DFT results

crystal; theory; remark; q(Ni) (Hirshfeld, product) [e]
the gas-phase oxidative addition NiCl2 + CH3CH2I → Ni(C2H5)Cl2I; ωB97X-D3(BJ); "spin-contaminated; a ground state's spin is unsure; a species has a lower, rearranged form"; 0.21